Calculated properties

rocksalt hafnium mononitride in #225, compare: structure | PBEsol against the same structure relaxed again | PBEsol energy relative to the lower-energy structure in its trial report 19 meV per atom
bixbyite Al2O3 in Ia-3, compare: structure | PBEsol against the same structure relaxed again | PBEsol energy relative to the lower-energy structure in its trial report 35 meV per atom